Crystal & Space group & Method & Absorption of a small sphere in water (400 to 700 nm) [μm²/μm³] & Absorption of a small sphere in water (700 to 1350 nm) [μm²/μm³] \\
\hline
europium disilicide (EuSi2) & P6/mmm, #191 & r2SCAN meta-GGA & 24 & 3.4 \\
Ag6Mg5Sc & Immm, #71 & r2SCAN meta-GGA & 19 & 2.9 \\
La2Ni2Zn & Immm & r2SCAN meta-GGA & 14 & 4.6 \\
RuNiY2 & Fm-3m, #225 & r2SCAN meta-GGA & 19 & 6.0 \\
In3S4 & Fd-3m, #227 & r2SCAN meta-GGA & 2.3 & 24 \\
GaCrRh2 & P4/mmm, #123 & r2SCAN meta-GGA & 13 & 4.7 \\
Ta2BS & P6_3/mmc, #194 & r2SCAN meta-GGA & 18 & 5.3 \\
AlCo6Ge & P4/mmm, #123 & r2SCAN meta-GGA & 18 & 5.4 \\